[DFT-r2SCAN] CsKSeF6 in No. 149: cell parameter a = 6.325 Å, c-axis length = 5.805 Å
[DFT-r2SCAN] Sc2MnS4 in No. 12, Fe dopant on a Mn site (Fe_Mn), 1 in 4: cell parameter a = 13.47 Å, b-axis length = 3.676 Å, c-axis length = 6.410 Å, average bond length at the dopant site (6 nearest neighbors) = 2.546 Å, change in average atomic volume = -1.032 %
[DFT-PBEsol] WCo2Ni, (100) film, about 9 Å thick ({110} on the underlying tetragonal axes): cell parameter a = 3.601 Å, b-axis length = 6.988 Å, mean nearest-neighbour distance = 2.448 Å, thickness d from the bottommost to the topmost atom = 7.148 Å
[DFT-r2SCAN] LaZr2CrN4 in No. 11: cell parameter a = 3.303 Å, b-axis length = 11.09 Å, c-axis length = 5.874 Å
[DFT-PBEsol] NpOSe in No. 129, P dopant on a Se site (P_Se), 1 in 8: cell parameter a = 3.798 Å, c-axis length = 6.870 Å, average bond length at the dopant site (13 nearest neighbors) = 3.094 Å, change in average atomic volume = -1.164 %
[DFT-r2SCAN] Mg2Ir5ZnB2 in No. 127, Pd dopant on an Ir site (Pd_Ir) (14-fold site), 1 in 20: cell parameter a = 9.399 Å, c-axis length = 2.919 Å, average bond length at the dopant site (2 nearest neighbors) = 2.247 Å, change in average atomic volume = 0.196 %
[rVV10] CrS2 (chromium disulfide) in No. 160: cell parameter a = 3.081 Å, c-axis length = 18.23 Å
[DFT-r2SCAN] RbAgC2 in P4/mmm: cell parameter a = 4.497 Å, c-axis length = 5.294 Å
[DFT-r2SCAN] C11b Cr2Al in No. 139: cell parameter a = 2.929 Å, c-axis length = 8.635 Å; vs measured: a = 3.004, c = 8.648 Å (tetragonal)
[DFT-r2SCAN] Ge6C in No. 12, As dopant on a Ge site (As_Ge) (site 5 of 6), 1 in 24: cell parameter a = 16.46 Å, b-axis length = 3.849 Å, c-axis length = 9.303 Å, average bond length at the dopant site (4 nearest neighbors) = 2.457 Å, change in average atomic volume = 0.569 %
[DFT-r2SCAN] Pd12AuIn3 in P4/mmm: cell parameter a = 4.007 Å, c-axis length = 15.79 Å
[DFT-r2SCAN] La3AgSiSe7 in No. 173, S dopant on a Se site (S_Se) (site 1 of 3), 1 in 28: cell parameter a = 10.89 Å, c-axis length = 6.081 Å, d_avg (doped site to nearest atom) = 2.110 Å, change in average atomic volume = -0.449 %
[DFT-r2SCAN] Sc3GeS2 in No. 71: cell parameter a = 3.758 Å, b-axis length = 5.318 Å, c-axis length = 11.32 Å, ρ = 3.989 g/cm^3, mean nearest-neighbour distance = 2.659 Å, minimum atomic pair distance r_min = 2.659 Å
[rev-vdW-DF2] In2TeSe in No. 187: cell parameter a = 4.216 Å, c-axis length = 17.07 Å
[r²SCAN+rVV10] rhombohedral Bi2Te3 in R-3m, Ru substituting for Bi, 1 in 14: cell parameter a = 4.361 Å, c-axis length = 31.01 Å, average bond length at the dopant site (6 nearest neighbors) = 2.724 Å, change in average atomic volume = -3.353 %
[DFT-r2SCAN] BeAl6P2As5 in C2, far pair: cell parameter a = 5.546 Å, b-axis length = 38.93 Å, c-axis length = 5.546 Å, shortest Be–Be distance = 6.647 Å